Mg2GaAsN4 (No. 31) by G0W0 from r²SCAN (with r²SCAN's spin-orbit coupling added) -> computed lowest direct G₀W₀ quasiparticle gap including SOC 4.01 eV, computed direct QP gap minus fundamental QP gap (G_0W_0, SOC included) 0.02 eV
Ag2ZnSiTeS3 (No. 8) by G0W0 from r²SCAN (with r²SCAN's spin-orbit coupling added) -> computed lowest direct G₀W₀ quasiparticle gap including SOC 1.95 eV, computed direct QP gap minus fundamental QP gap (G_0W_0, SOC included) 0.14 eV
CdIn2SiAs4 (No. 121) by G0W0 from r²SCAN (with r²SCAN's spin-orbit coupling added) -> computed lowest direct G₀W₀ quasiparticle gap including SOC 0.92 eV, computed direct QP gap minus fundamental QP gap (G_0W_0, SOC included) 0.00 eV
Cd2AuGaSe4 (No. 121) by G0W0 from r²SCAN (with r²SCAN's spin-orbit coupling added) -> computed lowest direct G₀W₀ quasiparticle gap including SOC 0.72 eV, computed direct QP gap minus fundamental QP gap (G_0W_0, SOC included) 0.00 eV
Bi2SiO5 (bismuth metasilicate) (No. 36) by G0W0 from r²SCAN (with r²SCAN's spin-orbit coupling added) -> computed lowest direct G₀W₀ quasiparticle gap including SOC 4.25 eV, computed direct QP gap minus fundamental QP gap (G_0W_0, SOC included) 0.10 eV
K3AuTe (No. 62) by G0W0 from r²SCAN (with r²SCAN's spin-orbit coupling added) -> computed lowest direct G₀W₀ quasiparticle gap including SOC 3.11 eV, computed direct QP gap minus fundamental QP gap (G_0W_0, SOC included) 0.00 eV
Ca2InPN4 (No. 31) by G0W0 from r²SCAN (with r²SCAN's spin-orbit coupling added) -> computed lowest direct G₀W₀ quasiparticle gap including SOC 2.29 eV, computed direct QP gap minus fundamental QP gap (G_0W_0, SOC included) 0.00 eV
MgCd2Se3 (No. 44) by G0W0 from r²SCAN (with r²SCAN's spin-orbit coupling added) -> computed lowest direct G₀W₀ quasiparticle gap including SOC 2.49 eV, computed direct QP gap minus fundamental QP gap (G_0W_0, SOC included) 0.00 eV
ZrGe2O6 (No. 162) by G0W0 from r²SCAN (with r²SCAN's spin-orbit coupling added) -> computed lowest direct G₀W₀ quasiparticle gap including SOC 6.11 eV, computed direct QP gap minus fundamental QP gap (G_0W_0, SOC included) 0.23 eV
scheelite-type scandium vanadate (No. 88) by G0W0 from r²SCAN -> computed lowest direct G₀W₀ quasiparticle gap including SOC 4.11 eV, computed direct QP gap minus fundamental QP gap (G_0W_0, SOC included) 0.00 eV
ε-InSe (P-6m2) by G0W0 from r²SCAN (with r²SCAN's spin-orbit coupling added) -> computed lowest direct G₀W₀ quasiparticle gap including SOC 1.39 eV, computed direct QP gap minus fundamental QP gap (G_0W_0, SOC included) 0.00 eV
K2PbCl4 (potassium tetrachloroplumbate(II)) (No. 55) by G0W0 from r²SCAN (with r²SCAN's spin-orbit coupling added) -> computed lowest direct G₀W₀ quasiparticle gap including SOC 5.68 eV, computed direct QP gap minus fundamental QP gap (G_0W_0, SOC included) 0.39 eV
α-lead tin fluoride (No. 129) by G0W0 from r²SCAN (with r²SCAN's spin-orbit coupling added) -> computed lowest direct G₀W₀ quasiparticle gap including SOC 5.39 eV, computed direct QP gap minus fundamental QP gap (G_0W_0, SOC included) 0.04 eV
SiSeS (P21/c) by G0W0 from r²SCAN (with r²SCAN's spin-orbit coupling added) -> computed lowest direct G₀W₀ quasiparticle gap including SOC 4.32 eV, computed direct QP gap minus fundamental QP gap (G_0W_0, SOC included) 0.07 eV
NaSbClF3 (No. 61) by G0W0 from r²SCAN (with r²SCAN's spin-orbit coupling added) -> computed lowest direct G₀W₀ quasiparticle gap including SOC 7.42 eV, computed direct QP gap minus fundamental QP gap (G_0W_0, SOC included) 0.07 eV
MgBe2Te3 (No. 9) by G0W0 from r²SCAN (with r²SCAN's spin-orbit coupling added) -> computed lowest direct G₀W₀ quasiparticle gap including SOC 3.65 eV, computed direct QP gap minus fundamental QP gap (G_0W_0, SOC included) 0.55 eV
KNaSiF6 (potassium sodium hexafluorosilicate) (No. 62) by G0W0 from r²SCAN -> computed lowest direct G₀W₀ quasiparticle gap including SOC 12.91 eV, computed direct QP gap minus fundamental QP gap (G_0W_0, SOC included) 0.00 eV
Ca2ZrTiGe2O10 (No. 2) by G0W0 from r²SCAN (with r²SCAN's spin-orbit coupling added) -> computed lowest direct G₀W₀ quasiparticle gap including SOC 5.66 eV, computed direct QP gap minus fundamental QP gap (G_0W_0, SOC included) 0.10 eV
Rb2Sc2B2TeO10 (P21/c) by G0W0 from r²SCAN (with r²SCAN's spin-orbit coupling added) -> computed lowest direct G₀W₀ quasiparticle gap including SOC 5.85 eV, computed direct QP gap minus fundamental QP gap (G_0W_0, SOC included) 0.11 eV
Ca6Sn2O (Fm-3m) by G0W0 from r²SCAN (with r²SCAN's spin-orbit coupling added) -> computed lowest direct G₀W₀ quasiparticle gap including SOC 0.94 eV, computed direct QP gap minus fundamental QP gap (G_0W_0, SOC included) 0.13 eV
LaGeSe3 (P21/c) by G0W0 from r²SCAN (with r²SCAN's spin-orbit coupling added) -> computed lowest direct G₀W₀ quasiparticle gap including SOC 3.15 eV, computed direct QP gap minus fundamental QP gap (G_0W_0, SOC included) 0.44 eV
AlSiSe3 (No. 162) by G0W0 from r²SCAN (with r²SCAN's spin-orbit coupling added) -> computed lowest direct G₀W₀ quasiparticle gap including SOC 3.30 eV, computed direct QP gap minus fundamental QP gap (G_0W_0, SOC included) 0.38 eV
SrAu2SnS4 (I222) by G0W0 from r²SCAN (with r²SCAN's spin-orbit coupling added) -> computed lowest direct G₀W₀ quasiparticle gap including SOC 2.72 eV, computed direct QP gap minus fundamental QP gap (G_0W_0, SOC included) 0.55 eV
ZnAl4As4Se (No. 160) by G0W0 from r²SCAN (with r²SCAN's spin-orbit coupling added) -> computed lowest direct G₀W₀ quasiparticle gap including SOC 2.67 eV, computed direct QP gap minus fundamental QP gap (G_0W_0, SOC included) 0.31 eV